Computed values

[DFT (r2SCAN)] Ir2RhSeTe5 (No. 8): volume = 23.4 Å³/atom
[DFT (r2SCAN)] zircon-type AsHoO4: calculated density = 6.51 g/cm3, ΔE vs. competing phases = -293 meV atom⁻¹
[DFT (r2SCAN)] Al3GaO6 (No. 146): heat of formation = -3.00 eV per atom
[DFT (r2SCAN)] Cu4Nd3Si4 (No. 71) (remark: 4f moments left out): total magnetic moment per atom = 0.00 μ_B/atom